DFT results

Formula & Symmetry & Case & Theory & Remark & Result \\
\hline
silicon (Si) & - & Se_Si-Zn_Si complex, charge +1, spin 1/2, about Cs symmetry, nucleus: Si with 3 Si at 2.32 to 2.35 Å and 1 Zn at 2.40 Å, with the most spin, mean of 2 alike & r2SCAN on HSE06 geometries & probably depends on the cell's size & integrated spin magnetization in the atom's Voronoi volume 0.117 electrons \\
4H-silicon carbide & - & F dopant on a C site complexed with a vanadium dopant on a Si site, 4H polytype, charge +3, spin 1/2, on the quasi-cubic site of C and the quasi-cubic site of Si, about C1 symmetry, nucleus: Si with 4 C at 1.85 to 1.95 Å and 1 V at 2.58 Å, 2.58 Å from the atom with the most spin & HSE06 & - & integrated spin magnetization in the atom's Voronoi volume 0.007 electrons; spin-up minus spin-down s occupation in the atom's PAW sphere 0.001 electrons; local p-channel spin population (PAW-sphere projection) -0.001 electrons; integrated d spin density inside the atomic PAW sphere 0.003 electrons \\
monoclinic HfO2 & P21/c & Lu on Hf's site next to Y on Hf's site, charge -1, spin 1/2, about C1 symmetry, nucleus: Hf with 7 O at 2.05 to 2.21 Å, 2.1 Å from the atom with the most spin & r2SCAN on HSE06 geometries & this charge is never the stable one & integrated spin magnetization in the atom's Voronoi volume -0.017 electrons \\
ordered Hf0.5Zr0.5O2 & Pc, monoclinic & N_O-Sr_Hf complex, polar orthorhombic phase, Hf and Zr in alternate (001) planes, charge 0, spin 1/2, on the O site with 2 Hf and 1 Zr at a mean 2.11 Å, about C1 symmetry, nucleus: Hf with 7 O at 2.03 to 2.37 Å, 3.0 Å from the atom with the most spin & r2SCAN on HSE06 geometries & - & integrated spin magnetization in the atom's Voronoi volume 0.009 electrons \\